## a single Ag adatom at an A step (with a square microfacet) of Hf(0001)
DFT-PBEsol results
d(Hf)_min at the bottom of the step: 2.83 Å
Hirshfeld local magnetic moment magnitude at the bottom of the step: 0.00 μ_B